Computed values

ZrO2 (Pca21), Ir on Zr's site by DD-RSH-CAM → distance from the Ir atom to its nearest neighbour, O (charge +3) 1.84 Å, displacement of the Ir atom from the lattice site (charge +3) 0.15 Å, distance from the Ir atom to its nearest neighbour, O (charge +2) 1.81 Å, displacement of the Ir atom from the lattice site (charge +2) 0.34 Å, distance from the Ir atom to its nearest neighbour, O (charge +1) 1.81 Å, displacement of the Ir atom from the lattice site (charge +1) 0.33 Å